First-principles data

formula & space group & case & method & remark & equilibrium activation energy of diffusion by Ir vacancies, from its most stable site (Ir-rich) [eV] & equilibrium activation energy of diffusion by Ir vacancies, from its most stable site (O-rich) [eV] \\
\hline
IrO2 & P42/mnm & dissolved Zr, rich limits set by the pure elements or spontaneous vacancies, ignoring other compounds & RPBE on r²SCAN geometries & the same calculation in r2SCAN missed its lab check; this route is in doubt & 6.25 & 4.43 \\